* GaAlAs2 (P-3m1), (11-20) surface, 5.6 Å film: r2SCAN+rVV10+SOC (remark: doubtful: the cell's symmetry or starting geometry may have kept it from a lower structure) electronic density of states near the Fermi level (within about 0.2 eV) 0.451 states/eV per atom
* Y3CBi (P4/mbm), (101) surface, 7.9 Å film: PET-OMat-S (machine-learned potential) surface energy 0.9 J/m2
* ZrCu2Si2 (I4/mmm), (100) surface, 7.4 Å film: r²SCAN work function Φ 4.7 eV
* Cs2LiSb (Cmcm): PBE0 median of the optical transition energies 4.006 eV
* K2Al2Se3S (P1): HSE06 ΔE_f -1.3 eV/atom
* (010) AuCdKS2 surface (P2/c), d_slab = 10.7 Å: HISS ionization energy 5.9 eV
* Sr2Cu2HfSe5 (C2/m), (010) surface, 6.0 Å film: r²SCAN work function Φ 4.2 eV
* (010) CdSe4TeZn4 surface (Imm2), d_slab = 8.2 Å: HSE06 electron affinity 3.6 eV
* HgMg4SeTe4 (Cm): PBEsol calculated band-gap energy 0.6 eV
* CN3Nb2Ti2 (P4mm), C_{N}^{0} (site 3 of 3), 32-atom simulation cell, with respect to the elemental phases: SevenNet-l3i5 (machine-learned potential) formation enthalpy 1.1 eV
* Mg4W3TeO16 (C2): PET-OMat-S+D3(BJ) (machine-learned potential) transverse wave speed c_T in a polycrystalline solid 3.413 km s⁻¹, Debye temperature from elastic constants 505.5 K
* ordered W1.5Mo1.5Pt (P4mm), Pd_{Pt} (next to 4 Mo and 8 W), site fraction 1/8: r²SCAN substitutional energy 0.9 eV
* (11-20) ILaNiO6 surface (P312), d_slab = 10.4 Å: HSE12s calculated band-gap energy 1.9 eV
* GaB3N3P (P3m1), (11-20) surface, 4.3 Å film: HSE06 ionization energy 5.5 eV
* C5Mo4SiW2 (P3m1): PBEsol electronic density of states near the Fermi level (within about 0.4 eV) 0.348 states/eV per atom, Voigt–Reuss–Hill shear modulus 213.0 GPa, polycrystalline Young's modulus (Hill) 529.3 GPa, c11 562.9 GPa, c12 223.2 GPa, c13 203.7 GPa
* FeIr4Al3 (P4/mmm), neutral Fe vacancy, 32-atom cell: TASK electronic density of states near the Fermi level (within about 0.4 eV) 0.152 states/eV per atom, spin polarization near the Fermi level 10.04 %, total magnetization of the cell 13.31 Bohr magnetons, largest local magnetic moment (spin contribution) 3.609 Bohr magnetons
* (110) MgNNi surface (P4/mmm), d_slab = 8.8 Å: HSE06 (remark: doubtful) work function Φ 4.1 eV
* GaInMgO6Zn2 (Pm): LDA average volume per atom 12 Å³/atom
* (001) GeO2 surface (C2/m), d_slab = 10.6 Å: HSE06 electron affinity 5.0 eV
* LaInF6 (Fm-3m): LDA calculated width of the largest electronic gap close to E_F 5.955 eV, calculated gap between the highest occupied and lowest unoccupied levels 5.955 eV
* La6PS5 (C2/m): r²SCAN closest atom–atom distance 2.932 Å
* Fe5Ga (Cmmm), (100) surface, 7.8 Å film: HSE06 calculated band-gap energy 0.0 eV
* (110) Cu2HfIn surface (Fm-3m), d_slab = 4.5 Å: PBEsol work function Φ 4.3 eV
* C2LaLiO6 (C2/c), Li_{La}^{0}, supercell size: 40 atoms: r2SCAN+rVV10 total magnetization of the cell 2 Bohr magnetons, largest local magnetic moment (spin contribution) 0.193 Bohr magnetons
* (110) CuGaY2 surface (P4/mmm), d_slab = 4.9 Å: r²SCAN work function Φ 3.3 eV
* Fe2Ni3Pt5 (P4/mmm): PBEsol total magnetic moment per atom 0.9 μ_B/atom
* (11-20) CdPb3S2Se2 surface (R-3m), d_slab = 8.3 Å: r²SCAN surface energy 0.3 J/m2
* (10-10) Sb2SiZr6 surface (P-62m), d_slab = 19.5 Å: r²SCAN work function Φ 3.8 eV
* MoNbS2Se2 (C2/m): HSE06+D3(BJ) calculated band-gap energy 0.0 eV
* Mn3Ti (P3m1): PBEsol+DMFT max. long-lived d moment (PM state) 2.747 Bohr magnetons, largest equal-time local magnetic moment of any d shell 3.149 Bohr magnetons
* Ca5MgGa2 (Fmmm), neutral Ga vacancy, 32-atom cell: LDA electronic density of states near the Fermi level (within about 0.4 eV) 0.941 states/eV per atom
* Br6MnRb4 (R-3c): r²SCAN largest local magnetic moment (spin contribution) 4.641 Bohr magnetons